DFT results

Compound; Space group; Case; Method; Remark; ΔE_B(Na 1s) relative to Na_Mg (q = -1) [eV]
MgO (magnesium oxide); Fm-3m; B incorporated on the Mg sublattice paired with Na incorporated on the Mg sublattice (B_{Mg}–Na_{Mg}), charge 0, atom: Na with 6 O at 2.15 to 2.24 Å and 1 B at 2.44 Å, part of the defect; HSE06 ΔSCF on r2SCAN geometries; such values missed their lab check, which had only other elements; 0.87